DFT results

| Crystal | Symmetry | Case | Theory | Remark | Result | lab value |
|---|---|---|---|---|---|---|
| clinoenstatite-type MgGeO3 (001) | - | 7.6 Å thick layer | LDA | doubtful: the cells may differ in a second way, such as a distortion that only some of them made, so their differences needn't come from the stated change | ionization potential 6.71 eV | - |
| ordered In0.25Ga0.25Al0.5 | Pm, monoclinic | - | LDA | - | density of states within about 0.4 eV of the Fermi level 0.388 states/eV per atom | - |
| Si5C | P3m1 | (11-20) surface, 3.6 Å film | PBE | - | ionization potential 5.05 eV | - |
| WSnTe4 | Imma | - | PBEsol | - | density of states within about 0.4 eV of the Fermi level 0.534 states/eV per atom | - |
| TiMoN (titanium molybdenum nitride) | I41md, tetragonal | (110) face, 5.9 Å thick layer | PBEsol | - | work function 3.60 eV | - |
| LiAsSe2 (110) | C2/m, monoclinic | 16.3 Å thick layer | PBEsol | - | surface energy 0.18 J/m² | - |
| clausthalite (PbSe) | - | (001) face, 15.5 Å thick layer | PBE | - | surface energy 0.18 J/m² | - |
| Cd2HgTe3 (cadmium mercury telluride) | Pm, monoclinic | - | PBEsol | - | volume 34.5 Å³ per atom | - |
| NiIBr | - | 2D form | PBEsol | - | net magnetic moment 0.66 μB per atom | - |
| ordered Hf0.125Zr0.875N | C2/m, monoclinic | niobium at the zirconium position (site 2 of 4), 1 in every 14 substituted | PBE | - | substitution energy 1.45 eV | - |
| ordered Sn0.25Ge0.5Si0.25O2 | C2, monoclinic | bismuth at the germanium position, 1 in every 4 substituted | MACE-MPA-0 (machine-learned potential) | - | substitution energy 2.99 eV | - |
| WSSe | R3m | sheet, 4 layers | PBE+D3(BJ) | - | mean distance to the nearest neighbour 2.454 Å; height between the outermost atoms 21.87 Å; mean spacing of the layers 6.202 Å | - |
| NbGe2 (niobium germanide) | P3212, trigonal | - | vdW-DF-cx | - | density of states within about 0.4 eV of the Fermi level 0.354 states/eV per atom | - |
| HfTi3O8 | C222 | neutral Ti vacancy (site 1 of 2), 36-atom cell | WC | - | calculated widest gap near the Fermi level 2.079 eV; calculated gap between filled and empty levels 0.000 eV | - |
| AgLiNa3Cl3Br2 (100) | Imm2, orthorhombic | 4.0 Å thick layer | PBEsol | - | mean distance to the nearest neighbour 2.537 Å; distance between the film's outermost nuclei 7.338 Å; shortest distance between two atoms 2.358 Å | - |
| Ge2BiSbTe5 (010) | Cm, monoclinic | 12.1 Å thick layer | LDA | - | electron affinity 4.29 eV | - |
| Sn3ZnO4 (tin zinc oxide) | Pmm2, orthorhombic | 2D form, layer count 2 | LDA | doubtful | electron affinity 3.60 eV | - |
| ordered GeS0.2Se0.4Te0.4 | Cm, monoclinic | - | PBEsol | - | lattice constant a 28.54 Å; lattice constant b 3.991 Å; lattice constant c 4.127 Å; density 5.743 g/cm³; mean distance to the nearest neighbour 2.662 Å; β of the conventional cell 96.11 ° | - |
| ScGaAl2P4 | P4/mmm | (110) surface, 5.2 Å film | LDA | - | density of states within about 0.2 eV of the Fermi level 0.305 states/eV per atom | - |
| TlSe (thallium selenide) | I4/mcm, tetragonal | (101) face, 10.3 Å thick layer | PBE | - | electron affinity 4.38 eV | - |
| 211 MAX phase AlTi2C | - | neutral vacancy on the aluminum sublattice, supercell of 32 atoms | r2SCAN | - | mean outward shift of the defect site's first shell of neighbours 0.010 Å; largest shift of a host atom 0.033 Å | - |
| willemite-II Si3N4 | - | - | PBEsol | - | Vickers hardness (empirical estimate) 22.00 GPa; longitudinal speed of sound in a polycrystal 11.46 km/s; transverse speed of sound in a polycrystal 6.485 km/s; elastic Debye temperature 1010 K | Si3N4 (P63/m): Vickers hardness 14.7 GPa (ceramic, 298 K, hot-pressed with 1% MgO, 10 kg load, H = P/2d^2); Si3N4 (phase not stated): longitudinal speed of sound 11 km/s (approximate), transverse speed of sound 6.2 km/s, Debye temperature 1248 K |
| RuCoAl2 | Fm-3m | Mo substituting for Ru, 1 in 8 | PBE | - | density of states within about 0.4 eV of the Fermi level 0.505 states/eV per atom; spin polarisation near the Fermi level -9.63 %; net spin moment of the cell 2.781 μB; largest spin moment on one atom 0.941 μB | - |
| IrNiSi4 | R-3m | - | r2SCAN | - | volume 14.2 Å³ per atom | - |
| Y3Ti5CdSi6 | P31m | - | PET-OMat-S (machine-learned potential) | - | formation energy -0.38 eV per atom | - |
| Si2CGe | R3m | (11-20) surface, 7.1 Å film | revPBE+D3(BJ) | doubtful: it includes the strain energy of another functional's geometry | surface energy 1.52 J/m² | - |
| PaSb2 (protactinium antimonide) | P4/nmm, tetragonal | (100) face, 8.6 Å thick layer | PBEsol | doubtful: the gap is so narrow that the bands may be crossed or inverted | calculated band gap 0.09 eV | - |
| CsCl-type CsH (110) | Pm-3m, cubic | 16.3 Å thick layer | PBE | - | ionization potential 2.87 eV | - |
| ordered Zr0.5Ti0.5Si2 | F222, orthorhombic | - | PBEsol | - | volume 15.1 Å³ per atom | - |
| CoNi intermetallic | P-6m2, hexagonal | (11-20) face, 7.3 Å thick layer | PBEsol | - | surface energy 2.94 J/m² | - |
| MgSiO3 | C2/m, monoclinic | nitrogen at the oxygen position (site 3 of 3), 1 in every 18 substituted | HSE06@PBE | doubtful | calculated widest gap near the Fermi level 2.676 eV | undoped MgSiO3 (enstatite, Pbca): band gap 8.8 eV (300 K, normal-incidence specular reflectance) |
| Al6AsP2Sb3 | Cm, monoclinic | tin at the arsenic position, 1 in every 4 substituted | SevenNet-l3i5 (machine-learned potential) | - | substitution energy 1.16 eV | - |